[transition-state theory on r²SCAN+rVV10] pristine Ru(0001), reaction HfCp(OMe)3 → Hf(C5H5)(OMe)2* + OMe* (HfCp(OMe)3 = (cyclopentadienyl)trimethoxohafnium) at a full inhibitor layer of acetic acid (bound by AcOH → C2H3O2* + ½ H2; 7.6 per nm²), less one molecule per cell,, 1.57 nm² cell, gas at 10 Pa (remark: not checked against measurements; an unconfirmed saddle; the inhibitors move aside, over an unknown barrier; with estimated vibrations): log10 of the forward prefactor in s⁻¹ at 250 °C, with the adsorbed state as the initial state = 9.1, lg(k/s⁻¹) for the reaction starting from the adsorbed state, 250 °C = -7.6
[hybrid DFT (HSE06)] interstitial O in amorphous In-Ga-Zn oxide (In:Ga:Zn = 1:1:2), at a site where it rests at charge 0 as a peroxide ion, with O bonded to Ga at 1.89 Å, Ga at 1.97 Å, and O bonded to Zn at 2.10 Å, In at 2.14 Å, Fermi level at the conduction band minimum, against ½O2 (remark: a learned potential made the glass; not checked against measurements, and a related check on crystals missed; one site in one model): ΔEf (charge 0) = 1.07 eV
[rev-vdW-DF2] solid C12H28GeO4 (SMILES CC(C)[O][Ge]([O]C(C)C)([O]C(C)C)[O]C(C)C), molecular crystal, space group I41/a, 2 formula units per primitive cell (remark: this method missed its lab check on differences between like compounds; melting and decomposition are ignored; this functional's sublimation energies depend on the pseudopotentials): log₁₀(P_sat/Pa) at 0 °C = -1.0, log₁₀(P_sat/Pa) at 25 °C = 0.6, log₁₀(P_sat/Pa) at 50 °C = 2.0, log₁₀(P_sat/Pa) at 100 °C = 4.2, temperature for a sublimation pressure of 1 Torr = 325 K
[RPBE + transition-state theory with r²SCAN vibrations] ZrAl (Cmcm), interstitial Al (remark: the same calculation in r2SCAN missed its lab check on diffusion in compounds): log₁₀ of the defect's own diffusivity parallel to b (cm²/s, not multiplied by defect concentration) at 300 °C = -13.5
[DFT (PBEsol)] Pd2Sb (Cmc21), r2SCAN structure, axes a < c < b: G/A (ballistic) across (001) = 0.258 ×10¹⁵ S/m², G/A (ballistic) across (100) = 0.287 ×10¹⁵ S/m², G/A (ballistic) across (010) = 0.261 ×10¹⁵ S/m², G/A (ballistic) across (110) = 0.286 ×10¹⁵ S/m², G/A (ballistic) across (101) = 0.282 ×10¹⁵ S/m², G/A (ballistic) across (011) = 0.262 ×10¹⁵ S/m²
[LAK on r²SCAN geometries] amorphous InGaZnO4 of low density (4.75 g/cm³), O atom (neighbours Ga at 1.81 Å (which has 3 O), Zn at 1.94 Å (4 O), In at 2.13 Å (5 O); 3.21 Å from the defect) at an O vacancy holding two H (charge +1; as H2; the missing O was bonded to 2 In, 1 Ga and 1 Zn; nearest metals Zn at 2.2 Å, Ga at 2.3 Å, In at 2.6 Å, In at 2.6 Å and Ga at 3.2 Å) (remark: not checked against measurements; a learned potential made the glass; this form is never the stable one in HSE06): ¹⁷O isotropic hyperfine coupling constant = -30.6 MHz, smallest-magnitude principal value of the ¹⁷O hyperfine tensor = -21.7 MHz, ¹⁷O hyperfine tensor eigenvalue of second-largest magnitude = -22.0 MHz, largest-magnitude ¹⁷O A-tensor principal component = -48.2 MHz
[rev-vdW-DF2 on r²SCAN+rVV10 geometries] one Mg atom on defect-free freestanding single-layer 1H-MoSe₂ (remark: the same calculation in r2SCAN+rVV10 missed its lab check): −ΔE_ads at the most stable site, relative to the free atom = 0.35 eV
[r²SCAN on HSE06 geometries] α-quartz SiO2 (P3221), Sn on Si's site next to interstitial O, charge +2, spin 1, about C1 symmetry, nucleus: O with 2 Si at 1.61 to 1.62 Å, 2.59 Å from the atom with the most spin (remark: in a test radical the isotropic part was over 25% off the all-electron value): a_iso(¹⁷O) = -1.23 MHz, axial component of the ¹⁷O hyperfine tensor, (A∥ − A_iso)/2 = -1.72 MHz
[ωB97M-V//r²SCAN+rVV10] bilayer-stepped 4H-SiC(0001), otherwise H-saturated, reaction Si2H6(g) → SiH3* + SiH3* (dissociative adsorption) at two neighbouring atoms of a step's edge (bare C and bare C), 2.62 nm² cell (remark: not checked against measurements): E_rxn (product vs. separated reactants) = -4.15 eV
[rev-vdW-DF2//r²SCAN+rVV10] bare TiN(100) surface, reaction HfCl4 → HfCl3* + Cl* at a full inhibitor layer of trimethoxy(propyl)silane (bound by Si(nPr)(OMe)3 → SiC5H13O2* + CH3O*; 1.7 per nm²), 1.78 nm² cell (remark: not checked against measurements): reaction energy from the separated reactants to the adsorbed products = -2.22 eV
[ωB97X-D3(BJ)] gaseous ZrF3(OH), name: trifluoro(hydroxo)zirconium: Zr–F distance (center to ligand) = 1.909 Å, Zr–O distance = 1.905 Å, angle between two Zr–F bonds = 109 °, bond angle ∠(F–Zr–O) = 110 °
[r²SCAN+rVV10] SiMe3(OMe) adsorbed on bare anatase TiO2(101), coverage 0.86 per nm², intact (remark: not checked against measurements): adsorption energy, defined as E(adsorbate/surface) − E(surface) − E(free adsorbate) = -1.13 eV